{"formula": "RhCp(CO)2 adsorbed on Rh(111) precovered with 5.1 H per nm²", "case": "1.57 nm² cell", "xc": "r²SCAN+rVV10//rev-vdW-DF2", "remark": "the same calculation in rev-vdW-DF2 missed its lab check on clean surfaces; the slab's lower magnetic state isn't used", "binding energy to the surface (negative if bound) [eV]": -3.62}
{"formula": "silicon-I", "case": "Ge_i defect, charge +1, spin 1/2, about C3v symmetry, nucleus: Si with 4 Si at 2.35 to 2.36 Å, 4.51 Å from the atom with the most spin, mean of 3 alike", "xc": "HSE", "remark": "this charge is never the stable one; probably depends on the cell's size; the isotropic part lacks core polarization", "smallest-magnitude principal value of the ²⁹Si hyperfine tensor [MHz]": -58.9, "median-magnitude eigenvalue of A(²⁹Si) [MHz]": -59.1, "²⁹Si HF tensor principal value A_ii (largest in magnitude) [MHz]": -63.4}
{"formula": "TiN(111), with a full layer of O in the places of the next N, after adsorbing 12.9 F per nm²", "case": "removal of one surface atom as TiF4(g), 0.93 nm² cell", "xc": "r²SCAN+rVV10", "remark": "not checked against measurements; a rebuilt layer, which a real surface needn't reach; an upper bound", "E_rem, lowest value among the sites found, any ligands sourced from the surface [eV]": 2.34}
{"formula": "polar dissociation of an isolated Pt(CO)2(NH3) molecule to Pt(CO)(NH3)⁻ and CO⁺ by electron impact", "xc": "B2GP-PLYP-D3(BJ)//ωB97X-D3(BJ)", "remark": "not checked against measurements", "thermochemical threshold at 0 K [eV]": 14.28}
{"formula": "6.25 cat.% Ce-doped tetragonal HfO2 (P42/nmc), dopants filling adjacent cation planes in turn normal to the polar-phase b axis", "case": "stress-free, Hf30Ce2O64 cell", "xc": "DFT-LDA", "short lattice constant of the pseudocubic cell [Å]": 5.027, "intermediate-length cell edge in the pseudocubic setting [Å]": 5.028, "max(a_pc, b_pc, c_pc) [Å]": 5.116}
{"formula": "HfO2(-111) (monoclinic, clean surface)", "case": "F atom (bonded to Mo; F-Mo 1.82 Å; one of 2 alike) of intact adsorbed MoF6, coverage 0.76 per nm²", "xc": "r²SCAN ΔSCF on r²SCAN+rVV10 geometries", "remark": "not checked against measurements; at best metastable, as a reacted form is lower", "initial-state component of the F 1s binding energy shift with respect to F bound to Mo in gaseous MoF6 [eV]": -0.44}
{"formula": "B-tantalum pentoxide", "case": "Mn_Ta defect", "xc": "DD-RSH-CAM", "remark": "this method missed its lab check on levels", "zero-phonon line for hole capture in charge state -3 [eV]": 3.40, "relaxation energy E_rel (hole capture, initial charge -3) [eV]": 1.44, "average vibrational quantum for hole capture by a center of charge -3 [meV]": 79, "lower bound on the Huang–Rhys factor S for hole capture in charge state -3": 18.2, "classical barrier height E_b for nonradiative h⁺ capture at q = -3 [eV]": 0.67, "luminescence peak if a centre of charge -3 captures a hole radiatively [eV]": 1.96}
{"formula": "amorphous indium gallium oxide with an atomic In:Ga ratio of 1:2", "case": "Ga atom (bonded to 4 O; 3.51 Å from the defect) at interstitial H (charge +1; as a hydroxyl; nearest metals Ga at 2.3 Å, In at 2.5 Å, In at 2.5 Å, Ga at 2.7 Å and Ga at 2.9 Å)", "xc": "HSE06 on r²SCAN geometries", "remark": "such values missed their lab check; a learned potential made the glass", "C_Q (e²qQ/h) of ⁷¹Ga [MHz]": -21.6}